Simulation summary

1. NiBi<sub>2</sub> intermetallic (C2/m): r2SCAN D(E) averaged from about 0.2 eV below to about 0.2 eV above E<sub>F</sub> 0.457 states/eV per atom
2. As2 Hg3 I2 (C2/m), at p = 1 GPa: r²SCAN+D3(BJ) lowest q = 0 optical phonon frequency ν<sub>opt</sub> (minus sign if imaginary) 27.56 cm⁻¹
3. W<sub>2</sub>Ta intermetallic (Cmmm): r2SCAN atomic volume 16.5 Å³ per atom
4. hafnium(IV) sulfide (R-3m), at p = 1.5 GPa: LDA theoretical E<sub>g</sub> (direct) 1.613 eV
5. Cd2 Hg3 S1 Se1 Te3 (Cm): HSE06 theoretical electronic band gap 0.25 eV
6. Cd5 Hg3 Se4 Te4 (R3m): Stillinger-Weber (force field) lowest q = 0 optical phonon frequency ν<sub>opt</sub> (minus sign if imaginary) 18.30 cm⁻¹
7. monoclinic Ba2MnH7 (Cm, no. 8): HISS+SOC atomic volume 12.9 Å³ per atom
8. As1 Au1 O4 (C2/c): r2SCAN atomic volume 15.4 Å³ per atom